DFT results

[harmonic phonons in HSE06 (as a correction to r²SCAN's)] alpha-lithium oxide, element: O: 1D u_rms (O, 0 K, HSE06) = 0.055 Å, 1D u_rms (O, 298 K, HSE06) = 0.073 Å
[harmonic phonons in HSE06 (as a correction to r²SCAN's)] Ca4 Nb2 O9 (space group P3c1), element: O: 1D u_rms (O, 0 K, HSE06) = 0.0581 Å, 1D u_rms (O, 298 K, HSE06) = 0.087 Å
[harmonic phonons in HSE06 (as a correction to r²SCAN's)] Ac1 Nb1 O4 (space group I41/a), element: O: 1D u_rms (O, 0 K, HSE06) = 0.0611 Å, 1D u_rms (O, 298 K, HSE06) = 0.100 Å
[harmonic phonons in HSE06 (as a correction to r²SCAN's)] paratellurite (tellurium dioxide), element: O: 1D u_rms (O, 0 K, HSE06) = 0.0633 Å, 1D u_rms (O, 298 K, HSE06) = 0.116 Å